DFT results

amorphous InGaZnO4, In atom (with a share of the trapped electrons; neighbours O at 2.13, 2.19, 2.38 and 2.61 Å; nearest metal Zn at 2.94 Å; 2.87 Å from the defect) at interstitial H (charge -1; as a hydroxyl; nearest metals Ga at 2.4 Å, Ga at 2.6 Å, Zn at 2.9 Å, In at 2.9 Å and Zn at 3.0 Å) by r²SCAN (remark: not checked against measurements; a learned potential made the glass; it may ionize in a larger cell; metals trap two of the electrons, and in HSE06 such forms are almost never as stable as charge +1; includes a lasting rearrangement of the glass; without the cell's charged background, about 0.2 eV higher per unit of positive charge; with the core hole its sign may differ) => initial-state contribution to the In 1s binding energy shift from the average over In atoms in the defect-free film 0.31 eV, In 1s binding energy shift without final-state effects, relative to the same atom in the absence of the defect 0.05 eV
a-InGaO (In:Ga = 3:1), In atom (bonded to 6 O; to 5 O without the defect; 3.68 Å from the defect) at interstitial H (charge -1; as H on metal; nearest metals In at 1.8 Å, In at 1.9 Å, Ga at 2.8 Å, Ga at 3.2 Å and In at 3.5 Å) by r²SCAN (remark: not checked against measurements; a learned potential made the glass; usually not the lowest form at this charge; without the cell's charged background, about 0.2 eV higher per unit of positive charge; with the core hole its sign may differ) => initial-state contribution to the In 1s binding energy shift from the average over In atoms in the defect-free film 0.09 eV, In 1s binding energy shift without final-state effects, relative to the same atom in the absence of the defect 0.12 eV
a-InZnO (In:Zn = 2:1), In atom (bonded to 5 O; to 6 O without the defect; 3.89 Å from the defect) at an O vacancy holding one H (charge +1; as H on metal; the missing O was bonded to 4 In; nearest metals In at 2.1 Å, In at 2.2 Å, In at 2.6 Å, In at 3.0 Å and In at 3.5 Å) by r²SCAN (remark: not checked against measurements; a learned potential made the glass; without the cell's charged background, about 0.2 eV higher per unit of positive charge; with the core hole its sign may differ) => initial-state contribution to the In 1s binding energy shift from the average over In atoms in the defect-free film -0.19 eV, In 1s binding energy shift without final-state effects, relative to the same atom in the absence of the defect 0.21 eV
amorphous In-Ga-Zn oxide (In:Ga:Zn = 1:3:6), In atom (bonded to 5 O; 2.72 Å from the defect) at interstitial H (charge -1; as a hydroxyl; nearest metals Ga at 2.4 Å, Zn at 2.6 Å, In at 2.7 Å, In at 2.7 Å and Zn at 3.0 Å) by r²SCAN (remark: not checked against measurements; a learned potential made the glass; metals trap two of the electrons, and in HSE06 such forms are almost never as stable as charge +1; without the cell's charged background, about 0.2 eV higher per unit of positive charge; with the core hole its sign may differ) => initial-state contribution to the In 1s binding energy shift from the average over In atoms in the defect-free film 0.02 eV, In 1s binding energy shift without final-state effects, relative to the same atom in the absence of the defect 0.10 eV
amorphous oxide with a metal composition of In:Ga:Zn = 1:2:1, In atom (bonded to 5 O; 3.10 Å from the defect) at an O vacancy holding two H (charge 0; as two H on metals; the missing O was bonded to 1 In, 2 Ga and 1 Zn; nearest metals Ga at 1.8 Å, Ga at 2.1 Å, In at 2.1 Å, Zn at 2.6 Å and Zn at 3.6 Å) by r²SCAN (remark: not checked against measurements; a learned potential made the glass; with the core hole its sign may differ) => initial-state contribution to the In 1s binding energy shift from the average over In atoms in the defect-free film 0.03 eV, In 1s binding energy shift without final-state effects, relative to the same atom in the absence of the defect -0.01 eV
amorphous oxide with a metal composition of In:Ga:Zn = 3:1:2, In atom (bonded to 6 O; 3.95 Å from the defect) at an O vacancy holding one H (charge +1; as H on metal; the missing O was bonded to 2 In, 1 Ga and 1 Zn; nearest metals In at 2.0 Å, In at 2.2 Å, Ga at 2.3 Å, Zn at 2.9 Å and Ga at 3.3 Å) by r²SCAN (remark: not checked against measurements; a learned potential made the glass; without the cell's charged background, about 0.2 eV higher per unit of positive charge; with the core hole its sign may differ) => initial-state contribution to the In 1s binding energy shift from the average over In atoms in the defect-free film 0.09 eV, In 1s binding energy shift without final-state effects, relative to the same atom in the absence of the defect 0.03 eV
a-InZnO (In:Zn = 1:3), In atom (bonded to 5 O; 3.42 Å from the defect) at interstitial H (charge -1; as H on metal; nearest metals Zn at 1.6 Å, Zn at 1.8 Å, Zn at 1.8 Å, Zn at 2.5 Å and Zn at 3.3 Å) by r²SCAN (remark: not checked against measurements; a learned potential made the glass; usually not the lowest form at this charge; without the cell's charged background, about 0.2 eV higher per unit of positive charge; with the core hole its sign may differ) => initial-state contribution to the In 1s binding energy shift from the average over In atoms in the defect-free film -0.03 eV, In 1s binding energy shift without final-state effects, relative to the same atom in the absence of the defect -0.12 eV
amorphous In-Zn oxide (In:Zn = 1:1), In atom (neighbours O at 2.11, 2.16, 2.20, 2.27 and 2.36 Å; H at 1.96 Å; nearest metal Zn at 3.38 Å; 1.96 Å from the defect) at an O vacancy holding two H (charge +2; as one H on metal and a hydroxyl; the missing O was bonded to 4 In; nearest metals In at 2.0 Å, In at 2.1 Å, In at 2.4 Å, In at 2.6 Å and In at 3.5 Å) by r²SCAN (remark: not checked against measurements; a learned potential made the glass; without the cell's charged background, about 0.2 eV higher per unit of positive charge; with the core hole its sign may differ) => initial-state contribution to the In 1s binding energy shift from the average over In atoms in the defect-free film 0.16 eV, In 1s binding energy shift without final-state effects, relative to the same atom in the absence of the defect 0.48 eV
a-InGaO (In:Ga = 1:1), In atom (neighbours O at 2.07, 2.12, 2.16, 2.22, 2.42 and 2.48 Å; nearest metal Ga at 3.01 Å; 2.65 Å from the defect) at an O vacancy (charge +2; the missing O was bonded to 2 In and 1 Ga; nearest metals Ga at 2.5 Å, In at 2.5 Å, In at 2.6 Å, Ga at 2.7 Å and In at 3.4 Å) by r²SCAN (remark: not checked against measurements; a learned potential made the glass; without the cell's charged background, about 0.2 eV higher per unit of positive charge; with the core hole its sign may differ) => initial-state contribution to the In 1s binding energy shift from the average over In atoms in the defect-free film 0.50 eV, In 1s binding energy shift without final-state effects, relative to the same atom in the absence of the defect 0.56 eV
amorphous oxide with a metal composition of In:Ga:Zn = 1:1:4, In atom (bonded to 5 O; 2.64 Å from the defect) at interstitial H (charge -1; as a hydroxyl; nearest metals Ga at 2.5 Å, Zn at 2.6 Å, Zn at 2.6 Å, In at 2.6 Å and Zn at 2.7 Å) by r²SCAN (remark: not checked against measurements; a learned potential made the glass; it may ionize in a larger cell; metals trap two of the electrons, and in HSE06 such forms are almost never as stable as charge +1; without the cell's charged background, about 0.2 eV higher per unit of positive charge; with the core hole its sign may differ) => initial-state contribution to the In 1s binding energy shift from the average over In atoms in the defect-free film 0.28 eV, In 1s binding energy shift without final-state effects, relative to the same atom in the absence of the defect 0.01 eV
amorphous In-Ga-Zn oxide (In:Ga:Zn = 5:1:6), In atom (neighbours O at 2.08, 2.13, 2.18, 2.26, 2.28 and 2.44 Å; nearest metal In at 3.17 Å; 1.74 Å from the defect) at an O vacancy (charge +2; the missing O was bonded to 4 In; nearest metals In at 1.7 Å, In at 2.1 Å, In at 2.3 Å, In at 2.5 Å and Zn at 3.2 Å) by r²SCAN (remark: not checked against measurements; a learned potential made the glass; includes a lasting rearrangement of the glass; without the cell's charged background, about 0.2 eV higher per unit of positive charge; with the core hole its sign may differ) => initial-state contribution to the In 1s binding energy shift from the average over In atoms in the defect-free film 0.24 eV, In 1s binding energy shift without final-state effects, relative to the same atom in the absence of the defect 0.75 eV
a-InZnO (In:Zn = 1:2), In atom (bonded to 6 O; 3.83 Å from the defect) at an O vacancy holding one H (charge -1; as H on metal; the missing O was bonded to 1 In and 2 Zn; nearest metals Zn at 1.8 Å, Zn at 2.0 Å, In at 2.2 Å, In at 3.2 Å and Zn at 3.3 Å) by r²SCAN (remark: not checked against measurements; a learned potential made the glass; it may ionize in a larger cell; metals trap two of the electrons, and in HSE06 such forms are almost never as stable as charge +1; without the cell's charged background, about 0.2 eV higher per unit of positive charge; with the core hole its sign may differ) => initial-state contribution to the In 1s binding energy shift from the average over In atoms in the defect-free film -0.33 eV, In 1s binding energy shift without final-state effects, relative to the same atom in the absence of the defect -0.17 eV